Simulation summary

Task: estimate the HSEsol result for InCrCu₂O₄ (C2/m, no. 12) (remark: not the ground state).
Answer: computed band gap 2.13 eV

Task: estimate the r2SCAN result for VNbN₂ (Imm2, no. 44) (uniaxial strain ε = +1.2% along [001]).
Answer: computed band gap 0.00 eV

Task: estimate the r2SCAN+D4 result for AgCa₂LiI₆ (R3, no. 146).
Answer: computed band gap 3.74 eV

Q: What does HSE06 give for Sr4Ta2O9 (P63/m)?
A: The computed band gap is 5.96 eV.
When Sr4Ta2O9 (cubic) is measured, the band gap is 4.81 eV (powder).

Q: What does HSE06 give for La₂SrSe₂F₄ (I4/mmm, no. 139) (same cell size and shape as SrLa₂S₂F₄)?
A: The computed band gap is 2.10 eV.

Q: What does r2SCAN+rVV10 give for Hg₃BeTeS₃ (R3m, no. 160) (uniaxial strain ε = -2.4% along [11̄00])?
A: The computed band gap is 0.65 eV.

Q: What does PBEsol give for Sc2NiZnSi2 (Pmm2) (remark: doubtful: it relaxed to a cell whose proportions differ from the given one's by over 8%)?
A: The computed band gap is 0.00 eV.

Q: What does HISS give for RuMn₄Ta (F4̄3m, no. 216) (biaxially strained by +2% in the (111) plane, cell otherwise fixed)?
A: The computed band gap is 0.00 eV.

Task: estimate the HSE06 result for CoReGe (P6₃/mmc, no. 194).
Answer: computed band gap 0.00 eV

Q: What does HSE06 give for TlLi₂I₃ (P4̄m2, no. 115) (under an applied pressure of 3 GPa)?
A: The computed band gap is 3.33 eV.

Task: estimate the LDA result for Mo₃N (P6₃22, no. 182) (same cell size and shape as Ti₃N).
Answer: computed band gap 0.00 eV

Q: What does r2SCAN give for C14 ZrAl2 (P63/mmc)?
A: The computed band gap is 0.00 eV.
In the lab, it shows a band gap of 0 eV (a metal, no gap).